DFT results

Formula, Symmetry, Functional, Remark, ΔE relative to I4̄3d [meV per atom]
β-Si₃N₄, P6₃/m, LAK, doubtful: it includes the strain energy of another functional's geometry, -115.0